First-principles data

At the HSE06 level, ordered BiAl0.5Ga0.5O3 in #27 shows a calculated band gap of 3.34 eV.

At the HISS level, the (0 0 1) surface of Mn6Co5Pt in #71 (12.1 Å thick layer) (remark: doubtful: the cells may be in different spin or electronic states, so their differences needn't come from the stated change) shows a work function of 4.07 eV.